First-principles data

formula, symmetry, functional, volume [Å³ per atom]
Ca₃BN₄, No. 123, r2SCAN, 14.1
sodium tetrathiovanadate, No. 114, r2SCAN+rVV10, 21.4
ScGaH, No. 63, r2SCAN, 13.3
CsBi2ClF6, Pnnm, r2SCAN+rVV10, 18.5
YSeS, P4/nmm, PBE, 21.5
CsHgBO3, P213, HSE06, 19.3
Cs₃RbKI₅, No. 160, r2SCAN+rVV10, 52.0
Zr₄TlC₃, No. 166, r2SCAN, 15.8
La₃Sb, No. 221, r2SCAN, 31.4
ordered W₀.₅Mo₀.₅Se₂, No. 187, r2SCAN, 21.7
ordered Sr₀.₅Ca₀.₅As, No. 189, r2SCAN+rVV10, 28.3
Sc3HfSe5, Cm, r2SCAN+rVV10, 21.5